* P diffusion along the coincidence interface of Ir(111) with O-terminated α-quartz SiO₂(0001), 13:4 heterointerface supercell, azimuthal angle 13.9°, misfit strain of -0.4% and -0.4% accommodated in SiO₂: DFT-PBEsol (remark: the same calculation in r2SCAN missed its lab check; an idealized interface) excess energy of P on a substitutional site over the most favorable P configuration there 1.33 eV
* P diffusion along the coincidence interface of Cu(111) with β-Si₃N₄(0001), 9:1 heterointerface supercell, azimuthal angle 0°, misfit strain of -0.3% and -0.3% accommodated in Si₃N₄: RPBE (remark: the same calculation in r2SCAN missed its lab check; an idealized interface) excess energy of P on a substitutional site over the most favorable P configuration there 0.00 eV, energy difference between the substitutional P–vacancy pair on Cu sites and the most stable state of P there 0.42 eV, energy difference between the P interstitial or interstitialcy and the most stable state of P there 0.07 eV
* P diffusion along the coincidence interface of Cu(111) with N-terminated TiN(111), matched at 4:3 surface cells, rotated by 30°, TiN strained by -2.4% and -2.4%: DFT-PBEsol (remark: the same calculation in r2SCAN missed its lab check; an idealized interface) excess energy of P on a substitutional site over the most favorable P configuration there 0.00 eV, energy difference between the substitutional P–vacancy pair on Cu sites and the most stable state of P there 0.30 eV, energy difference between the P interstitial or interstitialcy and the most stable state of P there 2.24 eV